Q: What does PBEsol+SOC give for hexagonal Fe6BGe2 (space group P-62m, hexagonal)?
A: The calculated energy band gap is 0.00 eV.

Q: What does PBEsol give for an orthorhombic BeZnS2(010) slab (space group Pmn2_1, orthorhombic) (14.5 Å film)?
A: The calculated energy band gap is 2.69 eV.

Q: What does HSE03 give for tetragonal Ta2Mn (space group I4/mmm, tetragonal)?
A: The calculated energy band gap is 0.00 eV.

Q: What does HSE06+D3(BJ) give for SiGeBi2Te6 (space group P31m)?
A: The calculated energy band gap is 0.65 eV.